DFT results

[HSE03] KNaNb2O6 (R3m), +1.2% shear strain between [0001] and [1-100]: calculated bandgap energy = 3.53 eV
[LDA] YSiGeTaO8 (I-4m2): electron effective mass m* = 1.52 m₀
[PBEsol] Si₂As₃PO₁₄ (P1), biaxially strained by +2% in the (001) plane, cell otherwise fixed: hole eff. mass (directional harmonic avg.) = 2.462 m₀, mean biaxial stress (tension positive) = 6.591 GPa
[HSE06@PBE] BeSO₄ (I4̄), at 6 gigapascals: calculated lowest direct band-gap energy E_dir = 9.807 eV
[PBE] MnCu₃ (Pm3̄m) (remark: not the ground state): ΔH_f = 0.13 eV per atom
[PBE+rVV10L] chalcopyrite ZnGeAs₂: calculated bandgap energy = 0.00 eV; vs experiment: band gap 1.15 eV (chalcopyrite, 300 K)
[PBEsol] Hf₃NbS₈ (I4̄2m): mean atomic volume = 19.6 A^3/atom
[rVV10] ZrHf₂SSe₅ (P3m1) (remark: without LO-TO splitting): top zone-centre optical mode = 287 1/cm
[PBEsol] ordered In₀.₅Ga₀.₅As₀.₅Sb₀.₅ (Pmm2), +0.8% (100) biaxial strain: E(ε) − E(0) = 1.185 meV atom⁻¹, mean biaxial stress (tension positive) = 0.874 GPa
[PET-MAD-S 1.6 (machine-learned potential)] HfNbTi₂Si₄ (Pmmm), at 2.5 gigapascals: mean atomic volume = 15.3 A^3/atom
[PBE] Rb₄PtPdF₁₂ (R3̄m), at 3 gigapascals: cell length a = 5.950 Å, lattice parameter c = 29.15 Å, calculated density = 4.856 g/cc, average nearest-neighbor distance = 2.178 Å, minimum first-shell coordination distance d_min of F = 1.936 Å, maximum first-shell F–neighbour separation r_max = 1.966 Å
[PBE] ordered Sc₀.₅In₀.₅N (Pna2₁) (remark: doubtful): hole eff. mass (directional harmonic avg.) = 3.228 m₀